According to DFT (r2SCAN), Ta3Ni2Be7 (R-3m) has a formation energy of -0.29 eV/atom.
According to DFT (r2SCAN), HgZnSe2 (Pna2_1) (temperature: 900, phases: crystal) has a volume of the crystal at 900 K, by ab initio dynamics of 26.66 Å³ per atom.